Simulation summary

formula  space group  system  method  remark  result
Y2RhSn  P2_1/m  -  vdW-DF3-opt1  -  electronic density of states near the Fermi level (within about 0.2 eV) 0.512 states/eV per atom
Pt7Cu  Fm-3m  -  r2SCAN+rVV10  -  electronic density of states near the Fermi level (within about 0.4 eV) 1.119 states/eV per atom
Zn4In4PO9  Cm  far configuration  r2SCAN+D3(BJ)-ATM  -  total spin moment per cell 2 Bohr magnetons; largest atomic spin magnetic moment 0.404 Bohr magnetons
Mg3Rh2PdIn3  P-62m  neutral Mg-on-In antisite, 27-atom cell  HSE06  -  electronic density of states near the Fermi level (within about 0.4 eV) 0.350 states/eV per atom
Pd9GaSn2  I4mm  neutral Ga_Sn (site 2 of 2), cell size N_atoms = 24  HSEsol  -  electronic density of states near the Fermi level (within about 0.4 eV) 0.199 states/eV per atom
Ba2CaTi3F18  Immm  -  r2SCAN  -  alloy formation enthalpy from the Fm-3m parent compounds BaTiF6 and CaTiF6 12.70 meV/atom
Ag6Cu3Al2Sn4  C2/m  -  MACE-MPA-0 (machine-learned potential)  doubtful: it includes the strain energy of another functional's geometry  E_f 0.10 eV/atom
InAl2PAs2  C2/m  -  PBEsol  -  volume 18.8 Å³/atom
Zr2N  P-3m1  (10-10) surface, 14.1 Å film  HSE06  -  workfunction 3.05 eV
MgHg2SSe2  Cmc2_1  (010) face, thickness t = 10.9 Å  HSE12  doubtful: it includes the strain energy of another functional's geometry  surface energy σ 0.27 J/m²
Pd2PtGe2  Cmc2_1  (100) face, thickness t = 7.6 Å  PBEsol  -  surface energy σ 1.38 J/m²
Sc3InAl3N7  Cm  Pb substituting for Sc (site 3 of 3), 1 in 9  HISS  -  total spin moment per cell 1 Bohr magnetons; largest atomic spin magnetic moment 0.215 Bohr magnetons
Au2Ag3  C2/m  (001) face, thickness t = 4.5 Å  r2SCAN  -  electronic density of states near the Fermi level (within about 0.2 eV) 0.214 states/eV per atom
MgTiAuAg  F-43m  (110) surface, 4.6 Å film  r2SCAN+rVV10  -  electronic density of states near the Fermi level (within about 0.2 eV) 0.883 states/eV per atom
ZrPt2Se4Te2  Cm  -  r2SCAN+D3(BJ)  -  a-axis lattice constant 19.08 Å; lattice constant b 3.811 Å; cell length c 6.034 Å; D_calc 7.968 g/cm³; average nearest-neighbor distance 2.584 Å; interaxial angle β in the conventional cell 90.83 °
MgTi2Pt2CuZn2  P-4m2  neutral Zn_Ti, 32-atom host supercell, chemical potentials taken from the elemental phases  r2SCAN  -  formation energy E_f 0.95 eV